## ScTi₂Mo₂Tc₂ (011̄8) surface in R3̄m
r2SCAN results
work function: 3.51 eV

## CoNi₃Si₈ (112) surface in I4/mmm, NSP calculation
r2SCAN results
work function: 4.81 eV

## SrSn₂Bi (011̄2) surface in R3̄m
r2SCAN+rVV10 results
work function: 3.26 eV

## NaMoO₃ (130) surface in Cmcm
r2SCAN results
work function: 4.42 eV

## MoNi₃ (011) surface in Pmmn, NSP calculation
r2SCAN results
work function: 5.03 eV

## AuCu3-type LaPb₃ (111) surface
r2SCAN results
work function: 3.61 eV

## Ta₂C (101̄1) surface in P6₃/mmc
r2SCAN results
work function: 4.62 eV

## Ta₂NSe (0001) surface in R3̄m
r2SCAN results
work function: 4.91 eV